r²SCAN predicts that a neutral vacancy on the Zn sublattice (V_Zn) (site 1 of 5) in Mg₂Zn₅S₇ (R3m, No. 160) (42-atom cell, chemical potentials of the pure elements) has a formation energy of 4.86 eV.

GGA-PBEsol gives neutral Sc on the Rh site (Sc_Rh) (next to 7 Ga, 6 Rh and 1 Sc) in ScRh₆Ga₅ (C2/m, No. 12) (36-atom cell, chemical potentials of the pure elements) a formation energy of 1.00 eV.

HSE predicts that a neutral vacancy on the P sublattice (V_P) (site 5 of 7) in Ga₄B₃P₇ (Cm, No. 8) (42-atom cell, chemical potentials of the pure elements) (remark: doubtful: it includes the strain energy of another functional's geometry) has a formation energy of 3.15 eV.

PBEsol+D3(BJ) gives a neutral Hg vacancy (site 4 of 7) in CdHg7S3Te5 (P1) (32-atom cell, from the pure elements) (remark: doubtful: it includes the strain energy of another functional's geometry) a formation energy of 2.16 eV.

HSE predicts that a neutral O vacancy (site 9 of 10) in In2SiO5 (P-1) (32-atom cell, from the pure elements) has a formation energy of 5.24 eV.

r²SCAN gives the neutral He interstitial (Heᵢ) in Ag₆NiF₈ (R-3, No. 148) (30-atom cell, chemical potentials of the pure elements) (remark: doubtful: it includes the strain energy of another functional's geometry) a formation energy of 0.51 eV.

HSE gives the neutral H interstitial (Hᵢ) in Mo₁₂Ir₂PtAl (Pmm2, No. 25) (32-atom cell, chemical potentials of the pure elements) (remark: doubtful: it includes the strain energy of another functional's geometry) a formation energy of 0.25 eV.

HSE gives neutral P on the Ti site (P_Ti) in Ti₄P₃ (I-43d, No. 220) (28-atom supercell, P-rich conditions) (remark: doubtful: it includes the strain energy of another functional's geometry) a formation energy of 0.80 eV.